{"compound": "TaCl5 on dehydrated amorphous SiO2 with strained, exposed Si and 1.4 free OH/nm²", "system": "coverage 0.69 × 10¹⁴ cm⁻², molecular state", "method": "r2SCAN+rVV10", "remark": "this method missed its lab check; one small patch, and a learned potential made the glass; the surface is metastable, as it has a lower form; at best metastable, as a reacted form is lower in r2SCAN+rVV10; a bond of the surface opens", "adsorption energy E_ads (negative = exothermic) [eV]": -1.31}